Computed values

Task: estimate the HSE12 result for BaCaNiSbO6 (space group F-43m).
Answer: theoretical band gap 0.0 eV